Calculated properties

PBEsol+D3(BJ) predicts that Ag4BiCu4Sb3 (space group No. 215) (remark: doubtful: it includes the strain energy of another functional's geometry) has a ΔE_mix vs. F-43m AgCuSb and F-43m AgCuBi of 1.151 meV/atom.